Calculated properties

Within DFT (r2SCAN), CaAgGa3 (Cmcm, #63) is found to have an unscreened free-carrier plasma energy ħω_p of 5.49 eV, a smallest principal Drude plasma energy ħω_p of 5.06 eV, a ħω of the lowest plasmon of 12.51 eV, a localized surface plasmon resonance quality factor −ε_1/ε_2 at 633 nm of 0.24, a solar absorptance α_s (opaque) of 34 % and a VLT (10 nm film) of 26 %.
Within DFT (r2SCAN), CuNiCo4Se8 (F-43m, #216) is found to have an unscreened free-carrier plasma energy ħω_p of 2.70 eV, a ħω of the lowest plasmon of 20.80 eV, a solar absorptance α_s (opaque) of 51 %, a VLT (10 nm film) of 27 % and an avg. Im ε_inter for λ from 800 to 2500 nm of 21.
Within DFT (r2SCAN), Pd8Pt2Te (C2/m, #12) is found to have an unscreened free-carrier plasma energy ħω_p of 3.27 eV, a smallest principal Drude plasma energy ħω_p of 2.99 eV, a ħω of the lowest plasmon of 22.03 eV, a localized surface plasmon resonance quality factor −ε_1/ε_2 at 633 nm of 0.64, a solar absorptance α_s (opaque) of 28 % and a VLT (10 nm film) of 21 %.
Within DFT (r2SCAN), YMgPd2 (P4/mmm, #123) is found to have an unscreened free-carrier plasma energy ħω_p of 5.89 eV, a smallest principal Drude plasma energy ħω_p of 5.64 eV, a ħω of the lowest plasmon of 9.38 eV, a localized surface plasmon resonance quality factor −ε_1/ε_2 at 633 nm of 0.68, a solar absorptance α_s (opaque) of 34 % and a VLT (10 nm film) of 41 %.
Within DFT (r2SCAN), Cu4Au4Ge (I4/mmm) is found to have an unscreened free-carrier plasma energy ħω_p of 6.77 eV, a smallest principal Drude plasma energy ħω_p of 6.18 eV, a localized surface plasmon resonance quality factor −ε_1/ε_2 at 633 nm of 1.3, a solar absorptance α_s (opaque) of 23 %, a VLT (10 nm film) of 32 % and a hyperbolic spectral bandwidth Δ(ħω) of 0.00 eV.
Y6Al2ON (Fm-3m) was studied in DFT (r2SCAN), where its unscreened free-carrier plasma energy ħω_p equals 3.42 eV, its ħω of the lowest plasmon equals 0.76 eV, its above-plasmon transparency window width equals 0.06 eV, its localized surface plasmon resonance quality factor −ε_1/ε_2 at 633 nm equals 0.01, its solar absorptance α_s (opaque) equals 48 % and its VLT (10 nm film) equals 21 %.
LaY2Ni (P4/mmm) was studied in DFT (r2SCAN), where its unscreened free-carrier plasma energy ħω_p equals 4.15 eV, its smallest principal Drude plasma energy ħω_p equals 3.30 eV, its ħω of the lowest plasmon equals 11.50 eV, its localized surface plasmon resonance quality factor −ε_1/ε_2 at 633 nm equals 0.46, its solar absorptance α_s (opaque) equals 38 % and its VLT (10 nm film) equals 27 %.
ordered Mg0.4Zn0.6 (Cmce, #64) was studied in DFT (r2SCAN), where its unscreened free-carrier plasma energy ħω_p equals 5.25 eV, its smallest principal Drude plasma energy ħω_p equals 4.23 eV, its ħω of the lowest plasmon equals 11.54 eV, its localized surface plasmon resonance quality factor −ε_1/ε_2 at 633 nm equals 0.84, its solar absorptance α_s (opaque) equals 24 % and its VLT (10 nm film) equals 13 %.
Pd5InAs (P4/mmm, #123) was studied in DFT (r2SCAN), where its unscreened free-carrier plasma energy ħω_p equals 3.29 eV, its smallest principal Drude plasma energy ħω_p equals 3.09 eV, its localized surface plasmon resonance quality factor −ε_1/ε_2 at 633 nm equals 0.28, its solar absorptance α_s (opaque) equals 36 %, its VLT (10 nm film) equals 20 % and its hyperbolic spectral bandwidth Δ(ħω) equals 0.00 eV.
ordered Zn4As2.5P0.5 (F-43m, #216) was studied in DFT (r2SCAN), where its unscreened free-carrier plasma energy ħω_p equals 3.05 eV, its ħω of the lowest plasmon equals 15.62 eV, its solar absorptance α_s (opaque) equals 60 %, its VLT (10 nm film) equals 48 % and its avg. Im ε_inter for λ from 800 to 2500 nm equals 13.
Within DFT (r2SCAN), La2MgCu (P4/mmm, #123) is found to have an unscreened free-carrier plasma energy ħω_p of 3.97 eV, a smallest principal Drude plasma energy ħω_p of 3.86 eV, a ħω of the lowest plasmon of 10.84 eV, a localized surface plasmon resonance quality factor −ε_1/ε_2 at 633 nm of 0.37, a solar absorptance α_s (opaque) of 39 % and a VLT (10 nm film) of 28 %.
Co5Pd (Cmmm) was studied in DFT (r2SCAN), where its unscreened free-carrier plasma energy ħω_p equals 6.83 eV, its smallest principal Drude plasma energy ħω_p equals 6.62 eV, its localized surface plasmon resonance quality factor −ε_1/ε_2 at 633 nm equals 0.46, its solar absorptance α_s (opaque) equals 29 %, its VLT (10 nm film) equals 20 % and its hyperbolic spectral bandwidth Δ(ħω) equals 0.00 eV.
La6Co2Pt (P-31m, #162) was studied in r²SCAN+rVV10, where its unscreened free-carrier plasma energy ħω_p equals 3.14 eV, its smallest principal Drude plasma energy ħω_p equals 3.07 eV, its ħω of the lowest plasmon equals 10.59 eV, its localized surface plasmon resonance quality factor −ε_1/ε_2 at 633 nm equals 0.23, its solar absorptance α_s (opaque) equals 40 % and its VLT (10 nm film) equals 28 %.
B2 AuZn (Pm-3m) was studied in DFT (r2SCAN), where its unscreened free-carrier plasma energy ħω_p equals 9.66 eV, its ħω of the lowest plasmon equals 11.63 eV, its localized surface plasmon resonance quality factor −ε_1/ε_2 at 633 nm equals 0.98, its solar absorptance α_s (opaque) equals 18 %, its VLT (10 nm film) equals 27 % and its avg. Im ε_inter for λ from 800 to 2500 nm equals 10.
Within DFT (r2SCAN), TiRhCuGa (F-43m, #216) is found to have an unscreened free-carrier plasma energy ħω_p of 3.85 eV, a ħω of the lowest plasmon of 14.93 eV, a solar absorptance α_s (opaque) of 48 %, a VLT (10 nm film) of 24 % and an avg. Im ε_inter for λ from 800 to 2500 nm of 17.
Y2ScMg6 (P6/mmm, #191) was studied in DFT (r2SCAN), where its unscreened free-carrier plasma energy ħω_p equals 4.26 eV, its smallest principal Drude plasma energy ħω_p equals 3.69 eV, its ħω of the lowest plasmon equals 11.74 eV, its localized surface plasmon resonance quality factor −ε_1/ε_2 at 633 nm equals 0.63, its solar absorptance α_s (opaque) equals 34 % and its VLT (10 nm film) equals 35 %.